Simulation summary

[MS0] V3Mo2Ru in P4/mmm, (110) surface plane, film thickness 8.5 Å: work function Φ = 4.63 eV
[HSE06] Cd4HgS4Se in Cm, (010) surface plane, film thickness 4.2 Å: calculated direct band gap = 2.765 eV
[PET-OMat-S (machine-learned potential)] SiC2N4 in Pn-3m, point defect Li_{C}, substitution level 1/16: substitution energy = 4.47 eV
[r²SCAN] NbV2Ga2 in C2/m: calculated bandgap = 0.00 eV
[LDA] PtPdTe2Se2 in P21/c, (010) surface plane, film thickness 9.8 Å (remark: doubtful: it includes the strain energy of another functional's geometry): E_surf = 0.69 J m⁻²
[r²SCAN] CdSnGePAs in P1, point defect Te_{As}, substitution level 1/7: cell parameter a = 3.901 Å, lattice constant b = 5.160 Å, c-axis lattice parameter = 6.634 Å, mean distance between the dopant and its 4 nearest neighbours = 2.871 Å, volume change per atom = 1.741 %
[PBEsol] Sr2CuO3 (distrontium copper trioxide) in Immm, point defect Ir_{Sr}, substitution level 1/10 (remark: doubtful: the cells may differ in a second way, such as a distortion that only some of them made, so their differences needn't come from the stated change): substitution energy = 7.93 eV
[HSE06] MnIrCoAl in F-43m, (110) surface plane, film thickness 6.2 Å: calculated bandgap = 0.00 eV
[PBEsol] MgYRh in Pnma, (001) surface plane, film thickness 12.7 Å: D(E) averaged from about 0.2 eV below to about 0.2 eV above E_F = 0.521 states/eV per atom
[HSE06] LaAgCdP2 in P3m1, neutral point defect P_{Cd}, 30-atom supercell: calculated largest energy gap near the Fermi level = 0.397 eV, calculated HOMO-LUMO gap = 0.000 eV
[HSEsol] La2TiZnBiAsO2 in I212121 (remark: doubtful: it includes the strain energy of another functional's geometry): ΔH_mix relative to La2TiZnAs2O2 (P-4m2) and La2TiZnBi2O2 (P-4m2) = 17.75 meV/atom
[HSE06] TaSi2 (tantalum disilicide) in P3212, point defect Mo_{Si}, substitution level 1/18 (remark: doubtful: it includes the strain energy of another functional's geometry): substitution energy = 2.45 eV